First-principles data

| formula | symmetry | system | functional | remark | result |
|---|---|---|---|---|---|
| F6InPt | P-1 | - | r2SCAN+D3(BJ) | doubtful: the average over energy may be far from the value at the Fermi level itself, and can even change the other way | DOS near E_F (about ±0.4 eV) 0.338 states/eV per atom |
| HgMgS3Zn | P3m1 | Ag-on-Hg substitution (site 2 of 2), 1/6 substitution | LDA | doubtful: the moment doesn't fit the electron count, so bands are partly filled on this k-mesh | total magnetic moment per cell 0.535 μ_B; largest on-site spin moment 0.077 μ_B |
| rutile MgF2 | P42/mnm | (001) surface, 13.8 Å film | r2SCAN+D4 | - | surface energy 1.24 J/m2 |
| Pb2Zr3O8 | C2/m | - | HSE06 | - | volume per atom 16.4 Å³ per atom |
| Nb2Ta4W | Cm | - | PBEsol | - | volume per atom 17.3 Å³ per atom |
| AuZn2Zr(110) | Fm-3m | 6.7 Å thick film | r2SCAN+SOC | - | DOS near E_F (about ±0.2 eV) 0.537 states/eV per atom |
| Cl6CsInPb | P312 | Sn-on-In substitution, doped with 16.7% tin | r2SCAN+rVV10 | - | total magnetic moment per cell 1 μ_B; largest on-site spin moment 0.308 μ_B |
| MgCdZn3Te5 | Imm2 | (010) surface, 8.8 Å film | TM | - | electron affinity χ 3.42 eV |
| Ba2BiNbO6 | C2/c | Mg-on-Bi substitution, 1/4 substitution | MACE-MPA-0+D3(BJ) (machine-learned potential) | - | energy of substitution -3.03 eV |
| CrCo | Pmma | - | PBEsol | - | DOS near E_F (about ±0.2 eV) 1.059 states/eV per atom; Fermi velocity averaged over the Fermi surface 3.049 10⁵ m/s |
| Y4GaAsS2 | P2/m | O substituting for S (site 2 of 2), 1 in 8 | HSE06 | - | energy of substitution 0.02 eV |
| TaW3S4Se4 | Pmm2 | neutral Se vacancy (next to 3 W), 24-atom cell | r2SCAN+D3(BJ) | - | DOS near E_F (about ±0.4 eV) 0.317 states/eV per atom |
| Se4Te2Zr3 | - | neutral Se vacancy (site 1 of 2) in a sheet, supercell of 27 atoms | LDA | - | work function 5.04 eV |
| Ni2P2Ta(10-11) | P-3m1 | 13.8 Å thick film | TM | - | DOS near E_F (about ±0.2 eV) 0.583 states/eV per atom |
| Tl2Se2O5 | P1 | neutral Tl vacancy (5-fold site), 27-atom cell | HSE06 | - | mean radial displacement of the defect's first coordination shell (positive outward) 0.562 Å; largest displacement of a host atom 1.605 Å |
| Ti5ZnGa2 | C2/m | Au substituting for Zn, 1 in 4 | r2SCAN | - | DOS near E_F (about ±0.4 eV) 0.919 states/eV per atom |